## Cs₂CuCl₄ (Pnma)
DFT (r2SCAN) results
E_form: -1.7 eV/atom

## CaIr2Be2 (I4/mmm)
DFT (r2SCAN) results
E_form: -0.5 eV/atom

## Bi2Sn5Te4Se4 (P-3m1)
r²SCAN+rVV10 results
E_form: -0.4 eV/atom

## Mg₂Be₂TiN₄ (R-3m)
DFT (r2SCAN) results
E_form: -1.4 eV/atom

## Cs₃P₇ (P4₁)
hybrid DFT (HSE06) results
E_form: -0.5 eV/atom

## 4H-BaMnO₃
hybrid DFT (HSE06) results
E_form: -2.3 eV/atom

## LaI₂ (P2₁/m)
r²SCAN+rVV10 results
E_form: -1.6 eV/atom

## Mn₄PtGa₃ (P4/mmm)
DFT (r2SCAN) results
E_form: -0.4 eV/atom

## Co(ClO₂)(ClO₄)Cl (P2₁/m)
r²SCAN+U results
E_form: -0.3 eV/atom

## AgBiOS (P4/nmm)
r²SCAN+D4 results
E_form: -0.7 eV/atom

## Zr₂CrH₆ (I4/mmm)
DFT (r2SCAN) results
E_form: -0.4 eV/atom

## Ba₂InTaO₆ (Fm-3m)
DFT (r2SCAN) results
E_form: -3.0 eV/atom

## CsTe2O6 (R-3m)
DFT (r2SCAN) results
E_form: -1.3 eV/atom

## CeMg₄N₄ (I4/m)
DFT (PBE) results
E_form: -0.8 eV/atom

## Na5InSe4 (I222)
r²SCAN+rVV10 results
E_form: -1.1 eV/atom

## KBS₂O₈ (P1)
DFT (r2SCAN) results
E_form: -1.7 eV/atom

## RbTlSe (P-43m)
r²SCAN+rVV10 results
E_form: -0.8 eV/atom

## cubic double perovskite Ba₂CaReO₆
DFT (r2SCAN) results
E_form: -2.8 eV/atom

## Gd6CoTe2 (P-62m)
DFT (PBE) results
E_form: -0.7 eV/atom

## Ni₄BeB (P4/mcc)
DFT (r2SCAN) results
E_form: -0.3 eV/atom

## Si₂H₆ClF (P2₁)
r²SCAN+D4 results
E_form: -0.6 eV/atom

## KTaCl₆ (C2/c)
r²SCAN+rVV10 results
E_form: -1.9 eV/atom

## AuICl (Ibam)
r²SCAN+rVV10 results
E_form: -0.2 eV/atom

## Ta₉Os₅Rh₂ (I4/mmm)
DFT (PBE) results
E_form: -0.3 eV/atom